{"formula": "triclinic TlCdFe₂Cl₈", "sg": "P1, triclinic", "xc": "r²SCAN+U+rVV10 shifted to the HSE06 gap", "refractive index n (λ → ∞)": 1.87, "high-frequency relative permittivity": 3.48, "index of refraction n for 589 nm light": 1.94, "long-wavelength birefringence": 0.061, "refractive-index anisotropy at 589 nm": 0.075, "direct absorption edge (α = 1 μm⁻¹) [eV]": 2.67}
{"formula": "orthorhombic (NH₄)₂S₂O₅", "sg": "Pnma, orthorhombic", "xc": "r²SCAN+rVV10 shifted to the HSE06 gap", "refractive index n (λ → ∞)": 1.68, "high-frequency relative permittivity": 2.82, "index of refraction n for 589 nm light": 1.70, "long-wavelength birefringence": 0.057, "refractive-index anisotropy at 589 nm": 0.068, "Abbe number": 37}
{"formula": "monoclinic AgSe₂O₅", "sg": "C2/c, monoclinic", "xc": "r²SCAN+rVV10 shifted to the HSE06 gap", "refractive index n (λ → ∞)": 2.35, "high-frequency relative permittivity": 5.50, "long-wavelength birefringence": 0.505, "refractive-index anisotropy at 589 nm": 0.935, "direct absorption edge (α = 1 μm⁻¹) [eV]": 1.72, "theoretical offset of the absorption onset above the band gap [eV]": 0.04}
{"formula": "cubic double perovskite Sr₂ZnWO₆", "xc": "r²SCAN shifted to the HSE06 gap", "refractive index n (λ → ∞)": 2.08, "high-frequency relative permittivity": 4.34, "index of refraction n for 589 nm light": 2.14, "Abbe number": 27, "direct absorption edge (α = 1 μm⁻¹) [eV]": 4.62, "theoretical offset of the absorption onset above the band gap [eV]": 0.12}
{"formula": "Cs3Pm(PO4)2", "sg": "P-3m1", "xc": "r²SCAN shifted to the HSE06 gap", "refractive index n (λ → ∞)": 1.67, "high-frequency relative permittivity": 2.80, "index of refraction n for 589 nm light": 1.69, "long-wavelength birefringence": 0.022, "refractive-index anisotropy at 589 nm": 0.023, "Abbe number": 60}
{"formula": "Sn2(PO4)2(SO4)", "sg": "Cc", "xc": "r²SCAN shifted to the HSE06 gap", "refractive index n (λ → ∞)": 1.60, "high-frequency relative permittivity": 2.56, "index of refraction n for 589 nm light": 1.61, "long-wavelength birefringence": 0.010, "refractive-index anisotropy at 589 nm": 0.010, "Abbe number": 64}
{"formula": "orthorhombic BaLa₂In₂S₇", "sg": "Pbam, orthorhombic", "xc": "r²SCAN shifted to the HSE06 gap", "refractive index n (λ → ∞)": 2.50, "high-frequency relative permittivity": 6.25, "index of refraction n for 589 nm light": 2.68, "long-wavelength birefringence": 0.022, "refractive-index anisotropy at 589 nm": 0.018, "direct absorption edge (α = 1 μm⁻¹) [eV]": 2.58}
{"formula": "monoclinic Na₃LaPu₂Te₆", "sg": "C2/m, monoclinic", "xc": "r²SCAN+rVV10 shifted to the HSE06 gap", "refractive index n (λ → ∞)": 2.50, "high-frequency relative permittivity": 6.27, "index of refraction n for 589 nm light": 2.86, "long-wavelength birefringence": 0.209, "refractive-index anisotropy at 589 nm": 0.428, "direct absorption edge (α = 1 μm⁻¹) [eV]": 2.13}
{"formula": "tetragonal Cs₂KTaTe₄", "sg": "I4̄2m, tetragonal", "xc": "r²SCAN+rVV10 shifted to the HSE06 gap", "refractive index n (λ → ∞)": 2.29, "high-frequency relative permittivity": 5.26, "index of refraction n for 589 nm light": 2.75, "long-wavelength birefringence": 0.017, "refractive-index anisotropy at 589 nm": 0.179, "direct absorption edge (α = 1 μm⁻¹) [eV]": 2.09}
{"formula": "monoclinic Cs₂Rb₃IO₆", "sg": "C2/m, monoclinic", "xc": "r²SCAN shifted to the HSE06 gap", "refractive index n (λ → ∞)": 1.74, "high-frequency relative permittivity": 3.03, "index of refraction n for 589 nm light": 1.77, "long-wavelength birefringence": 0.027, "refractive-index anisotropy at 589 nm": 0.031, "Abbe number": 36}
{"formula": "monoclinic KMn(CO₃)(PO₄)", "sg": "P2₁, monoclinic", "xc": "r²SCAN+U shifted to the HSE06 gap", "refractive index n (λ → ∞)": 1.83, "high-frequency relative permittivity": 3.33, "index of refraction n for 589 nm light": 1.90, "long-wavelength birefringence": 0.204, "refractive-index anisotropy at 589 nm": 0.251, "Abbe number": 14}
{"formula": "monoclinic MnFe₃(PO₄)₄", "sg": "Pm, monoclinic", "xc": "r²SCAN+U shifted to the HSE06 gap", "refractive index n (λ → ∞)": 1.85, "high-frequency relative permittivity": 3.43, "index of refraction n for 589 nm light": 1.91, "long-wavelength birefringence": 0.077, "refractive-index anisotropy at 589 nm": 0.094, "Abbe number": 16}
{"formula": "trigonal TlPbSbBr₆", "sg": "P3̄1c, trigonal", "xc": "r²SCAN+rVV10 shifted to the HSE06 gap", "refractive index n (λ → ∞)": 2.23, "high-frequency relative permittivity": 4.97, "index of refraction n for 589 nm light": 2.40, "long-wavelength birefringence": 0.014, "refractive-index anisotropy at 589 nm": 0.008, "direct absorption edge (α = 1 μm⁻¹) [eV]": 2.83}
{"formula": "orthorhombic Na₂Pb₂InBr₇", "sg": "Imm2, orthorhombic", "xc": "r²SCAN+rVV10 shifted to the HSE06 gap", "refractive index n (λ → ∞)": 2.10, "high-frequency relative permittivity": 4.42, "index of refraction n for 589 nm light": 2.26, "long-wavelength birefringence": 0.082, "refractive-index anisotropy at 589 nm": 0.158, "direct absorption edge (α = 1 μm⁻¹) [eV]": 2.68}
{"formula": "monoclinic TlCuRhCl₆", "sg": "C2, monoclinic", "xc": "r²SCAN+rVV10 shifted to the HSE06 gap", "refractive index n (λ → ∞)": 2.14, "high-frequency relative permittivity": 4.58, "index of refraction n for 589 nm light": 2.63, "long-wavelength birefringence": 0.075, "refractive-index anisotropy at 589 nm": 0.496, "direct absorption edge (α = 1 μm⁻¹) [eV]": 1.98}
{"formula": "trigonal RbRhIO₆", "sg": "P312, trigonal", "xc": "r²SCAN shifted to the HSE06 gap", "refractive index n (λ → ∞)": 2.05, "high-frequency relative permittivity": 4.20, "index of refraction n for 589 nm light": 2.39, "long-wavelength birefringence": 0.328, "refractive-index anisotropy at 589 nm": 1.118, "direct absorption edge (α = 1 μm⁻¹) [eV]": 1.89}